Computed values

When an O atom (bonded to 2 Ga at 1.89 Å and 1 In at 2.15 Å; 4.5 Å from the defect's centre; 1.1 Å into the amorphous In3GaZn2O8 from the interface) at an O vacancy (charge +2; 1.1 Å into the amorphous In3GaZn2O8 from the interface) in a stack of amorphous Al2O3 on amorphous In3GaZn2O8 is calculated with PBEsol ΔSCF on HSE06 geometries (remark: atoms' shifts narrowly missed their lab check; one small model of the interface; includes a wider rearrangement of the stack), the core-hole relaxation contribution to the O 1s chemical shift vs. the defect-free a-In3GaZn2O8 interior average is 0.28 eV.
When Cu on Mg's site in MgO (Fm-3m) (charge 0, spin 1/2, about D4h symmetry, nucleus: O with 5 Mg at 2.06 to 2.10 Å and 1 Cu at 2.16 Å, 2.16 Å from the atom with the most spin, mean of 4 alike) is calculated with HSE06, the isotropic ¹⁷O hyperfine constant A_iso is -9.25 MHz, the ¹⁷O anisotropic HFCC A_aniso (A∥ = A_iso + 2A_aniso) is -4.62 MHz, the nuclear quadrupole coupling constant of ¹⁷O is -1.02 MHz, the EFG asymmetry (Vxx − Vyy)/Vzz is 0.16, the atomic spin population (Voronoi partitioning) is 0.020 electrons and the net s-electron spin within the atom's projector augmented-wave sphere is 0.001 electrons.
When a shorted capacitor of polar (Pca21) Hf0.5Zr0.5O2 (111) between Ru(0001) electrodes (6 cation planes thick, ordered alloy, hcp Ru strained to fit the film, abrupt single-domain model, polarization counted from cubic fluorite, with Sc in place of all the outermost cations and 1/2 O removed for each outermost cation at its top interface, polarized away from the top interface) is calculated with r²SCAN+rVV10 (remark: not checked against measurements), the zero-field out-of-plane polarisation of the structure at the film centre, referenced to the cubic fluorite phase is 29.7 μC/cm2, the electric displacement at the centre of the film is 29.1 μC/cm2, the mid-film ε⊥ (vs. bulk clamped to the film's in-plane lattice) is 0.0 % and the mean out-of-plane polar shift between the cation and anion sublattices in the bulk is 0.17 Å.
When gaseous Zr(SH)3 (name: tris(sulfanyl)zirconium) is calculated with G0W0@ωB97X-D3(BJ)//ωB97X-D3(BJ) (remark: not checked against measurements), the ionization energy of occupied level 1, counted from the highest, degenerate levels grouped is 7.5 eV, the ionization energy of occupied level 2, counted from the highest, degenerate levels grouped is 10.2 eV, the ionization energy of occupied level 3, counted from the highest, degenerate levels grouped is 10.9 eV, the ionization energy of occupied level 4, counted from the highest, degenerate levels grouped is 11.5 eV, the ionization energy of occupied level 5, counted from the highest, degenerate levels grouped is 14.2 eV and the ionization energy of occupied level 6, counted from the highest, degenerate levels grouped is 22.0 eV.
When the initial complex formed between Ta(CH3)3Cl2 and SiF2 in the gas phase en route to the insertion product Ta(SiClF2)(CH3)3Cl (singlet state) is calculated with ωB97M-V//ωB97X-D3(BJ) (remark: not checked against measurements), the enthalpy minus the summed enthalpies of the isolated reactants, all at 298 K is -17.5 kJ mol⁻¹.
When the elementary step CH2NH2* + * → CH2NH* + H* on Mo5Si3(110) with Si termination is calculated with harmonic transition-state theory on r²SCAN+rVV10//rev-vdW-DF2 (remark: the same calculation in rev-vdW-DF2 missed its lab check on barriers), the log₁₀ of the forward rate constant kf (s⁻¹) at 200 °C is 2.8, the log₁₀ of the forward rate constant kf (s⁻¹) at 300 °C is 4.5, the log₁₀ of the forward rate constant kf (s⁻¹) at 400 °C is 5.6 and the log10 of the reverse rate constant in s⁻¹ at 300 °C, per site at unit coverages is -2.3.
When an O atom (bonded to 3 Ga at 1.84 to 2.08 Å) (the higher in coupling of 2 such) in a-InGaO (In:Ga = 1:5) (sample 8, generated by quenching, no defect introduced) is calculated with r²SCAN with semicore states (remark: such values missed their lab check; a learned potential made the glass), the ¹⁷O C_Q is 5.10 MHz.
We ran G0W0@ωB97X-D3(BJ)//ωB97X-D3(BJ) on gaseous BFBr2 (name: dibromofluoroborane) (remark: not checked against measurements) and found that its ionization energy of occupied level 10, counted from the highest, degenerate levels grouped is 24.8 eV, its ionization energy of occupied level 11, counted from the highest, degenerate levels grouped is 25.5 eV and its ionization energy of occupied level 12, counted from the highest, degenerate levels grouped is 38.8 eV.
When the aqueous cleavage of the B-O bond of B(OH)F-OSi(OH)3 (a cluster model of borosilicate glass) by H2PO4⁻ (3 further explicit waters, etchant at 1 mol/L, associative path) is calculated with ωB97M-V/SMD//B3LYP-D4 (remark: this method missed its lab check), the Gibbs free energy of the reactant complex relative to the separated reactants at 25 °C is 2.0 kJ mol⁻¹, the G(adduct intermediate) − G(separated reactants) at 25 °C is -23.8 kJ mol⁻¹, the ΔG(TS2, B–O cleavage + H transfer) vs. separated reactants at 25 °C is 16.8 kJ mol⁻¹ and the product-complex free energy at 25 °C, referenced to the free reactants is -9.0 kJ mol⁻¹.
When a Ga atom (bonded to 4 O; 3.55 Å from the defect) (the higher in shift of 2 such) at interstitial H (charge +1; as a hydroxyl; nearest metals Zn at 2.4 Å, In at 2.5 Å, Zn at 2.6 Å, Ga at 2.8 Å and Zn at 3.5 Å) in amorphous mixed oxide of indium, gallium and zinc in the atomic proportions 1:3:2 is calculated with r2SCAN (remark: not checked against measurements; a learned potential made the glass; without the cell's charged background, about 0.2 eV higher per unit of positive charge; with the core hole its sign may differ), the Ga 1s BE shift (initial state only) vs. mean Ga BE of the defect-free film is 0.01 eV and the initial-state Ga 1s core-level binding energy shift relative to the same atom in the defect-free structure is 0.05 eV.
When the reaction Si-CH3 + CH3OH → Si-OCH3 + CH4 of one molecule with one Si-CH3 bond in non-crystalline SiC hydrogenated to 42 at.% H (cell formula Si40C44H60) (single 1.85 Å bond chosen for low ETS, 4 C around the attacked Si, 3 H and 1 Si around the leaving C, whose other bonds make 105°, 111° and 116° with this one) is calculated with r²SCAN+rVV10 (remark: barely checked against measurements; the glass is a bond-switching model; probably about 0.2 eV too low, to judge by coupled cluster on molecules), the transition-state energy relative to the gas-phase molecule and pristine glass is 1.60 eV and the activation energy Ea from the lowest-energy pre-reaction state at the bond is 1.50 eV.
When Pd on Si's site in beta-Si3N4 (P63/m) (charge -1, spin 3/2, about Cs symmetry, nucleus: Si with 4 N at 1.68 to 1.74 Å, 3.09 Å from the atom with the most spin) is calculated with PBEsol on HSE06 geometries (remark: the ground state is unsure), the atomic spin population (Voronoi partitioning) is 0.019 electrons.